When the removal of one surface atom as SiF2(g) on mixed H/F-terminated Si(100)-(2×1), made from the one-H-per-dimer-atom surface by replacing 5.1 H per nm² with F (1.18 nm² cell) is calculated with r2SCAN+rVV10 (remark: not checked against measurements; an upper bound), the removal energy of the most easily removed site found, with surface species providing any ligands is 4.97 eV. We ran RPBE//r2SCAN+rVV10 on the removal of one surface atom as SiF3(g) on (100)-(2×1) Si0.5Ge0.5 with a single H on each dimer atom, after trading 6.5 H per nm² for F (1.23 nm² cell) (remark: not checked against measurements; a rebuilt layer, which a real surface needn't reach; an upper bound; one random arrangement of the alloy) and found that its removal energy of the most easily removed site found, with surface species providing any ligands is 2.26 eV. When the removal of one surface atom as CuH(g) on clean Cu(111) surface after uptake of 27.3 H atoms/nm² (0.66 nm² cell) is calculated with RPBE//r2SCAN+rVV10 (remark: not checked against measurements; a rebuilt layer, which a real surface needn't reach; an upper bound), the removal energy of the most easily removed site found, with surface species providing any ligands is 2.39 eV.